When RuNbO₄ (Cmmm) (at 15 GPa) is calculated with DFT (PBE), the density of states within about 0.2 eV of the Fermi level is 0.646 states/eV per atom and the spin polarisation near the Fermi level is -11.45 %.
When TaAl (P4/mmm) (-1% uniaxial strain along [001]) is calculated with DFT (PBE), the density of states within about 0.2 eV of the Fermi level is 0.390 states/eV per atom, the energy relative to the unstrained cell is 1.048 meV/atom and the uniaxial stress, positive in tension is -1.664 GPa.
When Ru₂NbVN₄ (Cm) (+2.4% biaxial strain in the (001) plane, other dimensions held) is calculated with DFT (r2SCAN), the density of states within about 0.2 eV of the Fermi level is 0.525 states/eV per atom, the energy relative to the unstrained cell is 22.52 meV/atom and the mean in-plane stress, positive in tension is 13.85 GPa.
When Ti₉Nb (P6̄m2) (at 5 GPa) is calculated with DFT (PBEsol), the density of states within about 0.2 eV of the Fermi level is 1.200 states/eV per atom.
When Bi2TiAlO6 (Fm-3m) is calculated with DFT (r2SCAN) (remark: doubtful), the density of states within about 0.2 eV of the Fermi level is 0.348 states/eV per atom.
We ran DFT (LDA) on SiSn (I4̄m2) and found that its density of states within about 0.2 eV of the Fermi level is 0.398 states/eV per atom and its mean Fermi velocity is 12.64 10⁵ m/s.
When WMoN₂ (P3̄m1) is calculated with DFT (PBE), the density of states within about 0.2 eV of the Fermi level is 0.436 states/eV per atom and the mean Fermi velocity is 7.365 10⁵ m/s.
We ran DFT (PBEsol) on Cu (I4/mmm) and found that its density of states within about 0.2 eV of the Fermi level is 0.307 states/eV per atom and its mean Fermi velocity is 10.84 10⁵ m/s.